Calculated properties

Q: What does HISS give for near-interfacial V_O defect with one H atom added, a-La₂O₃ on a-SiO₂ (1.6 Å into the amorphous SiO2 from interface 1) (remark: one site in one model; the passivant doesn't stay bonded at the defect; the defect moves or rebonds away from this site; an unsure charge correction; its depth differs with its charge; the same calculation in HSE06 missed its lab check)?
A: The thermodynamic charge-state transition energy (+3/+1) measured from the valence band top of amorphous La₂O₃ is 3.17 eV.

Task: estimate the hybrid DFT (HSE06) result for O vacancy with 2 added F atoms near the amorphous La₂O₃/amorphous HfO₂ interface (0.5 Å into the amorphous HfO2 from interface 1) (remark: one site in one model; the glass itself may hold the carrier; includes a wider rearrangement of the stack; involves a charge at which the stack's own anions bond to each other; its depth differs with its charge; this method missed its lab check).
Answer: thermodynamic charge-state transition energy (+4/+3) measured from the valence band top of amorphous La₂O₃ 0.14 eV